Simulation summary

At the PBE level, the (100) surface plane of Ti2PtPdSi2 (Pmn2_1, No. 31) (slab thickness = 5.7 Å) shows a theoretical band gap of 0.00 eV.